Calculated properties

gas-phase dissociative electron attachment e⁻ + Mo(NtBu)2(OH) → Mo(NtBu)(OH)⁻ + NtBu | B2GP-PLYP-D3(BJ)//ωB97X-D3(BJ) (remark: not checked against measurements; spin-contaminated) | thermochemical threshold energy at 0 K 3.98 eV
the gas-phase dissociative electron attachment e⁻ + InMe2(SiCl3) → InMe2⁻ + SiCl3 | ωB97M-V//ωB97X-D3(BJ) (remark: not checked against measurements) | thermochemical threshold energy at 0 K 1.64 eV
the gas-phase dissociative electron attachment e⁻ + W(OMe)2 → W(OMe)⁻ + OCH3 | CCSD(T)//ωB97X-D3(BJ) (remark: not checked against measurements; a ground state's spin is unsure) | thermochemical threshold energy at 0 K 4.39 eV
gas-phase dissociative electron attachment e⁻ + InH2(OMe) → InH(OMe)⁻ + H | PBE0-D3(BJ)//ωB97X-D3(BJ) (remark: not checked against measurements) | thermochemical threshold energy at 0 K 1.05 eV
gas-phase dissociative electron attachment e⁻ + TiCpH → TiH + Cp⁻ | B2GP-PLYP-D3(BJ)//ωB97X-D3(BJ) (remark: not checked against measurements) | thermochemical threshold energy at 0 K 2.66 eV
Cl⁻ formation from gaseous C₂F₃Cl by electron-induced ion-pair dissociation, leaving C₂F₃⁺, parent molecule: chlorotrifluoroethylene | r2SCAN-D4//ωB97X-D3(BJ) (remark: not checked against measurements; a ground state's spin is unsure) | thermochemical threshold energy at 0 K 10.19 eV
the gas-phase dissociative ionization e⁻ + LaEtCl2 → LaEtCl⁺ + Cl + 2 e⁻ | ωB97M-V//ωB97X-D3(BJ) (remark: not checked against measurements) | thermochemical threshold energy at 0 K 10.65 eV
gas-phase reaction of Ge(SH) with a free electron to produce Ge and the SH⁻ anion | ωB97M-V//ωB97X-D3(BJ) (remark: not checked against measurements; an atom's spin-orbit lowering may be too small) | thermochemical threshold energy at 0 K 1.04 eV
the gas-phase dissociative ionization e⁻ + SiCl2(NH2)2 → SiCl(NH2)2 + Cl⁺ + 2 e⁻ | ωB97M-V//ωB97X-D3(BJ) (remark: not checked against measurements) | thermochemical threshold energy at 0 K 18.02 eV
dissociative ionization of gas-phase IrOCl by electron impact to give IrCl⁺ + O + 2e⁻ | CCSD(T)//ωB97X-D3(BJ) (remark: not checked against measurements; a large triples correction; spin-contaminated) | thermochemical threshold energy at 0 K 14.53 eV
gas-phase dissociative electron attachment e⁻ + SiMe3(OtBu) → SiMe2(OtBu)⁻ + CH3 | r2SCAN-D4//ωB97X-D3(BJ) (remark: not checked against measurements) | thermochemical threshold energy at 0 K 2.82 eV
the gas-phase dissociative electron attachment e⁻ + Ta(NMe2)5 → Ta(NMe2)4 + NMe2⁻ | ωB97M-V//ωB97X-D3(BJ) (remark: not checked against measurements) | thermochemical threshold energy at 0 K 2.37 eV
gas-phase dissociative electron attachment e⁻ + TiF2(NMe2) → TiF(NMe2) + F⁻ | ωB97M-V//ωB97X-D3(BJ) (remark: not checked against measurements) | thermochemical threshold energy at 0 K 3.20 eV
gas-phase dissociative electron attachment e⁻ + CuCp(OH) → Cu(OH) + Cp⁻ | ωB97M-V//ωB97X-D3(BJ) (remark: not checked against measurements; the double hybrid and the other functionals disagree) | thermochemical threshold energy at 0 K 0.28 eV
gas-phase dissociative ionization e⁻ + TiCp(OMe) → Ti(OMe) + Cp⁺ + 2 e⁻ | r2SCAN-D4//ωB97X-D3(BJ) (remark: not checked against measurements; a ground state's spin is unsure) | thermochemical threshold energy at 0 K 12.65 eV
gas-phase DEA reaction e⁻ + GaO → Ga + O⁻ | B2GP-PLYP-D3(BJ)//ωB97X-D3(BJ) (remark: not checked against measurements) | thermochemical threshold energy at 0 K 2.62 eV
the gas-phase dissociative ionization e⁻ + HfCl3(OEt) → HfCl2(OEt)⁺ + Cl + 2 e⁻ | PBE0-D3(BJ)//ωB97X-D3(BJ) (remark: not checked against measurements) | thermochemical threshold energy at 0 K 12.26 eV
gas-phase formation of a rearranged O₂CH⁺ ion via e⁻ + Ga(O₂CH)₃ → Ga(O₂CH)₂ + O₂CH⁺ + 2e⁻ | r2SCAN-D4//ωB97X-D3(BJ) (remark: not checked against measurements) | thermochemical threshold energy at 0 K 12.09 eV
gas-phase electron-impact dissociative ionization AsBr + e⁻ → As⁺ + Br + 2e⁻ | PBE0-D3(BJ)//ωB97X-D3(BJ) (remark: not checked against measurements; an atom's spin-orbit lowering may be too small) | thermochemical threshold energy at 0 K 12.56 eV
the gas-phase ion-pair formation e⁻ + CHI2 → CI2⁺ + H⁻ + e⁻ | ωB97M-V//ωB97X-D3(BJ) (remark: not checked against measurements) | thermochemical threshold energy at 0 K 11.35 eV
gas-phase dissociative ionization e⁻ + SiMe4 → SiMe3⁺ + CH3 + 2 e⁻ | CCSD(T)//ωB97X-D3(BJ) (remark: not checked against measurements) | thermochemical threshold energy at 0 K 10.19 eV
AlH₂(CO)⁻ formation by electron attachment to gas-phase AlH₃(CO) with loss of a neutral hydrogen atom | CCSD(T)//ωB97X-D3(BJ) (remark: not checked against measurements; spin-contaminated) | thermochemical threshold energy at 0 K 2.23 eV
the gas-phase dissociative electron attachment e⁻ + SiF2(OiPr) → SiF(OiPr) + F⁻ | ωB97M-V//ωB97X-D3(BJ) (remark: not checked against measurements) | thermochemical threshold energy at 0 K 0.96 eV
HfBr⁻ formation by electron attachment to gas-phase HfClBr with loss of a neutral chlorine atom | B2GP-PLYP-D3(BJ)//ωB97X-D3(BJ) (remark: not checked against measurements) | thermochemical threshold energy at 0 K 4.71 eV
NH₂⁺ + IrF₃ + 2e⁻ fragmentation channel of gas-phase IrF₃(NH₂) under electron impact | PBE0-D3(BJ)//ωB97X-D3(BJ) (remark: not checked against measurements) | thermochemical threshold energy at 0 K 14.28 eV
SiCl₃SiCl₂SiCl₂⁻ formation by electron attachment to gas-phase Si₃Cl₈ with loss of a neutral chlorine atom, parent molecule: octachlorotrisilane | B2GP-PLYP-D3(BJ)//ωB97X-D3(BJ) (remark: not checked against measurements) | thermochemical threshold energy at 0 K 1.31 eV
CBr₂⁻ formation by electron attachment to gas-phase CFBr₂ with loss of a neutral fluorine atom | CCSD(T)//ωB97X-D3(BJ) (remark: not checked against measurements) | thermochemical threshold energy at 0 K 2.20 eV
gas-phase dissociative electron attachment e⁻ + FeCp(SiH3)(CO)2 → FeCp(CO)2⁻ + SiH3 | r2SCAN-D4//ωB97X-D3(BJ) (remark: not checked against measurements) | thermochemical threshold energy at 0 K 1.11 eV
gas-phase dissociative ionization e⁻ + HfCl3(dmp) → HfCl3 + dmp⁺ (rearranged) + 2 e⁻, dmp: 3-dimethylaminopropyl | ωB97M-V//ωB97X-D3(BJ) (remark: not checked against measurements) | thermochemical threshold energy at 0 K 9.15 eV
the gas-phase dissociative ionization e⁻ + Ta(NtBu)H → Ta(NtBu) + H⁺ + 2 e⁻ | r2SCAN-D4//ωB97X-D3(BJ) (remark: not checked against measurements; a ground state's spin is unsure; lacks the spin-orbit correction) | thermochemical threshold energy at 0 K 16.57 eV
Cl⁻ formation from gaseous SnCl₄(NH₃) by electron-induced ion-pair dissociation, leaving SnCl₃(NH₃)⁺ | B2GP-PLYP-D3(BJ)//ωB97X-D3(BJ) (remark: not checked against measurements) | thermochemical threshold energy at 0 K 6.85 eV
gas-phase DEA channel Mg(OH)₂ + e⁻ → Mg(OH) + OH⁻ | ωB97M-V//ωB97X-D3(BJ) (remark: not checked against measurements) | thermochemical threshold energy at 0 K 3.00 eV